Computed values

We ran HSE06+D3 on body-centered cubic silver phosphate and found that its theoretical band gap is 1.8 eV.